{"formula": "ordered Hf0.5Zr0.5O2", "sg": "Pc", "case": "H interstitial defect, polar o-phase, Hf/Zr on alternating (001) planes, q = +1, defect point group C1", "xc": "RPBE at r2SCAN's lattice", "d(H–O) at the defect [Å]": 0.980, "d(H···O) from the defect H to the closest acceptor it faces [Å]": 1.968}
{"formula": "clean (110) facet of W", "case": "reaction C6H9* + H2 → hexyne + H* at a full inhibitor layer of 3-hexyne (bound by hexyne → C6H9* + ½ H2; 3.4 per nm²), in-plane cell area 1.48 nm², pressure of the gas 10 Pa", "xc": "transition-state theory on rev-vdW-DF2//r2SCAN+rVV10", "remark": "r2SCAN+rVV10 missed its lab check on layers' densities and losses", "−kB d ln k_des/d(1/T) of the gaseous product at 250 °C [eV]": 3.69, "log10[k_des(product) (s⁻¹)] at 250 °C": -14.9}
{"formula": "Al3Zr", "sg": "Pm-3m", "case": "Al on Zr's site", "xc": "PBEsol + dilute-defect thermodynamics with r2SCAN vibrations", "remark": "not checked against measurements", "log₁₀ of the thermal-equilibrium defect concentration per lattice site at 400 °C at exact stoichiometry": -10.6, "log10 ceq (per lattice site) at 400 °C, Al-rich by 0.2 at.%": -6.2, "log10 ceq (per lattice site) at 400 °C, Zr-rich by 0.2 at.%": -14.2}
{"formula": "initially bare a-InGaZnO4 after replacement of 6.0 O/nm² with Br (2 Br per O replaced)", "case": "removal of one surface atom as ZnBr2(g), 1.16 nm² supercell", "xc": "rev-vdW-DF2//r2SCAN+rVV10", "remark": "not checked against measurements; a rebuilt layer, which a real surface needn't reach; an upper bound; one patch of a glass that a learned potential made", "energy required for removal at the least strongly held site found, any ligands being taken from the surface [eV]": 2.47}
{"formula": "oxygen vacancy in amorphous indium–gallium–zinc oxide (In:Ga:Zn atomic ratio 2:3:1)", "case": "averaged over samples", "xc": "DD-PBE0 + transition-state theory with r2SCAN prefactors", "remark": "a learned potential made the glass; not checked against measurements", "common logarithm of the defect's diffusion coefficient in cm² s⁻¹, charge state +2, 100 °C": -22.0, "common logarithm of the defect's diffusion coefficient in cm² s⁻¹, charge state +2, 200 °C": -17.7, "common logarithm of the defect's diffusion coefficient in cm² s⁻¹, charge state +2, 300 °C": -14.8, "common logarithm of the defect's diffusion coefficient in cm² s⁻¹, charge state +2, 400 °C": -12.9}
{"formula": "Ru(EtCp)2 adsorbed on bare Mo(110)", "case": "non-dissociative adsorption, θ = 0.89 nm⁻²", "xc": "rev-vdW-DF2", "remark": "partly dissociated, with a bond stretched by over 18%", "length of the shortest adsorbate-to-surface Ru-Mo bond [Å]": 2.66}
{"formula": "amorphous HfO2 with 6.7 OH per nm²", "case": "reaction O-H* + Ru(EtCp)(dmpd) → O-Ru(EtCp)* + Hdmpd (Ru(EtCp)(dmpd) = (2,4-dimethylpentadienyl)(ethylcyclopentadienyl)ruthenium), 1.19 nm² cell", "xc": "rev-vdW-DF2//r2SCAN+rVV10", "remark": "r2SCAN+rVV10 missed its lab check on barriers; one patch of a glass that a learned potential made", "activation energy Ea referenced to the adsorbed state [eV]": 1.26, "saddle-point energy relative to the isolated reactants [eV]": 0.11}
{"formula": "SiO2 on the polar faces of GaN", "case": "mean line of the regular O atoms inside the amorphous SiO2 in a stack", "xc": "r2SCAN ΔSCF on HSE06 geometries", "remark": "one small model of the interface", "O 1s binding energy relative to the GaN VBM, calibrated to one measured peak [eV]": 530.25}
{"formula": "gaseous TaCl2I", "case": "name: dichloroiodotantalum", "xc": "binary-encounter-Bethe (BEB) theory on Hartree-Fock orbitals with an ωB97M-V threshold", "remark": "not checked against measurements; Hartree-Fock's electronic state may differ from DFT's; a ground state's spin is unsure", "total EI cross section (50 eV) [Å²]": 15.1, "total EI cross section (70 eV) [Å²]": 15.4, "total EI cross section (100 eV) [Å²]": 14.5, "total EI cross section (200 eV) [Å²]": 11.0, "total EI cross section (500 eV) [Å²]": 6.26, "total EI cross section (1000 eV) [Å²]": 3.75}
{"formula": "amorphous Si3N4 with 4.3 NH2 and 4.3 NH per 100 Å² of surface", "case": "reaction PhSH → SPh* + H* (by S-H scission, opening one of the surface's Si-N bonds; PhSH = benzenethiol), in-plane cell area 1.16 nm², pressure of the gas 10 Pa", "xc": "transition-state theory on optB88-vdW//r2SCAN+rVV10", "remark": "r2SCAN+rVV10 missed its lab check on sticking probabilities; a lower path may exist; its edge-sharing tetrahedra may be unusually reactive; one patch of a glass that a learned potential made; the slab has a lower form; with estimated vibrations", "common logarithm of the forward reaction rate coefficient (per second, from the adsorbed state) at 250 °C": 4.4}
{"formula": "RhAl", "sg": "Pm-3m", "case": "free-standing 1.47 nm thick (110) film, 7 atomic layers, 300 K, current along [001]", "xc": "PBEsol on rescaled r2SCAN geometries", "remark": "not checked against measurements", "ballistic conductance per unit width at E − EF = -0.2 eV [G₀/nm]": 10.7, "ballistic conductance per unit width at E − EF = -0.1 eV [G₀/nm]": 11.1, "ballistic conductance per unit width at E − EF = +0.1 eV [G₀/nm]": 11.1, "ballistic conductance per unit width at E − EF = +0.2 eV [G₀/nm]": 11.0}
{"formula": "gallium monoarsenide (GaAs)", "case": "As–C complex (As_Ga–C_As), charge -1, C3v symmetry, atom: the defect's C, with 3 Ga and 1 As as neighbours", "xc": "r²SCAN", "remark": "the cell may be too small", "Einstein frequency along the stiffest axis (all other atoms fixed) [cm-1]": 523, "Einstein-oscillator wavenumber ν̃_E for one atom vibrating along its second-stiffest axis in an otherwise rigid lattice [cm-1]": 523, "Einstein wavenumber along the softest principal axis (all other atoms fixed) [cm-1]": 436}
{"formula": "gas-phase reaction Ti(OMe)3(OtBu) → Ti(OH)(OMe)3 + Me2C=CH2", "xc": "transition-state theory on r2SCAN-D4//PBE0-D3(BJ)", "remark": "not checked against measurements", "log10 of the first-order rate coefficient at the high-pressure limit, in s⁻¹, at 200 °C": -9.4, "log10 of the first-order rate coefficient at the high-pressure limit, in s⁻¹, at 300 °C": -5.4, "log10 of the first-order rate coefficient at the high-pressure limit, in s⁻¹, at 400 °C": -2.5}
{"formula": "unpassivated Ir(111) surface", "case": "reaction NH3 → NH2* + H* (dissociative adsorption), 1.02 nm² supercell", "xc": "transition-state theory on rev-vdW-DF2//r2SCAN+rVV10", "remark": "r2SCAN+rVV10 missed its lab check on barriers", "log10 of the gas-surface reaction rate in s⁻¹ per free site at a reactant gas pressure of 1 Torr and 300 °C": 2.4, "log10 of the gas-surface reaction rate in s⁻¹ per free site at a reactant gas pressure of 1 Torr and 400 °C": 2.5, "base-10 logarithm of the rate constant (s⁻¹) at 100 °C, with the adsorbed state as the initial state": -2.7, "base-10 logarithm of the rate constant (s⁻¹) at 200 °C, with the adsorbed state as the initial state": 0.6, "base-10 logarithm of the rate constant (s⁻¹) at 300 °C, with the adsorbed state as the initial state": 2.7, "base-10 logarithm of the rate constant (s⁻¹) at 400 °C, with the adsorbed state as the initial state": 4.2}
{"formula": "Ru(0001)-(1×1)-H with H in all fcc hollows", "case": "O atom (bonded to 3 Ru of the surface; accepting an H bond from O) of reacted O3 (split into H2O2 (with H2 from the slab, on Ru) and O (on Ru)), at a coverage of 0.99/nm²", "xc": "RPBE ΔSCF on r2SCAN+rVV10 geometries", "remark": "not checked against measurements; other products may be lower", "ΔEB(O 1s) vs. O bonded to O in O3(g), Φ of the adsorbate-free surface added [eV]": -6.80}
{"formula": "amorphous Ta2O5 with 4.7 OH per nm²", "case": "reaction Hf(NMe2)4 → HfC8H24N4(H2)* (in which the surface's O-H bond parts, with what it took from the surface in brackets; Hf(NMe2)4 = tetrakis(dimethylamido)hafnium) at a full inhibitor layer of trimethoxy(propyl)silane (bound by Si(nPr)(OMe)3 + H* → SiC5H13O2* + CH4O; 1.6 per nm²), 1.27 nm² cell", "xc": "HSE06-D3(BJ)//r2SCAN+rVV10", "remark": "not checked against measurements; one patch of a glass that a learned potential made; the slab has a lower form; the top may be a constrained point on the way into the layer", "saddle-point energy relative to the isolated reactants [eV]": -0.02}
{"formula": "wurtzite-type GaN containing Hf at 6.25% of cation sites and charge-balancing cation vacancies at 2.08% of cation sites", "case": "0 GPa, Ga44Hf3N48 quasirandom supercell, single configuration", "xc": "r²SCAN", "remark": "not checked against measurements", "a lattice parameter [Å]": 3.212, "c lattice parameter [Å]": 5.200}
{"formula": "SiHN(CH3)2 surface species on a CoSi2(111) slab with silicon termination", "xc": "rev-vdW-DF2", "d(N_ads–Si_surf), shortest [Å]": 2.04, "d(Si_ads–Co_surf), shortest [Å]": 2.20, "shortest adsorbate-surface Si-Si bond length [Å]": 2.37, "length of the longest C-N bond within the adsorbed species [Å]": 1.49, "N–Si bond length in the adsorbate [Å]": 1.87, "Si–H bond length in the adsorbate [Å]": 1.50}
{"formula": "Zr-doped β-Ga2O3 (C2/m, 1.67% of Ga sites substituted, 6.3×10²⁰ cm⁻³)", "case": "uncharged dopants in a regular array, each next to 6 oxygen atoms, r2SCAN lattice as before doping, SOC ignored", "xc": "TASK on r2SCAN geometries", "remark": "not checked against measurements", "EF relative to the CB edge (undoped host, equal number of excess electrons, jellium countercharge) [eV]": 0.776}
{"formula": "Si4O5N2 glass", "case": "one He atom, most stable site in a single supercell, center 2.82 Å from the nearest unperturbed host atom, shortest guest–host distance d(He–O) = 2.83 Å", "xc": "rev-vdW-DF2 on r2SCAN+rVV10 geometries", "remark": "not checked against measurements; a learned potential made the glass", "dissolution energy (referenced to the free gas, negative if favorable) [eV]": -0.03}
{"formula": "the gas-phase ion-pair formation e⁻ + LuF3 → LuF2⁺ + F⁻ + e⁻", "xc": "CCSD(T)//ωB97X-D3(BJ)", "remark": "not checked against measurements", "thermochemical threshold Eth(0 K) [eV]": 10.07}
{"formula": "WF6 on free-standing graphene", "case": "non-dissociative adsorption, θ = 0.77 nm⁻²", "xc": "r2SCAN+rVV10", "net QTAIM charge of the adsorbate [e]": -0.17, "ΔWF on adsorption [eV]": 0.94}
{"formula": "Pbcn-phase Hf0.5Zr0.5O2 with Al and Nb substituting 12.5% and 12.5% of the cations, respectively", "case": "0 GPa, Hf12Zr12Al4Nb4O64 quasirandom supercell, single configuration", "xc": "r2SCAN+rVV10", "remark": "not checked against measurements", "shortest pseudocubic lattice parameter [Å]": 4.874, "length of the middle pseudocubic axis [Å]": 5.113, "longest cell edge in the pseudocubic setting [Å]": 5.614}
{"formula": "dissociation of adsorbed AlI2 into adsorbed AlI and I on the Al/Ni-terminated NiAl(110) surface", "xc": "optB88-vdW//rev-vdW-DF2", "remark": "this method puts whole depositions too far uphill", "reaction energy with each species adsorbed separately [eV]": -0.03}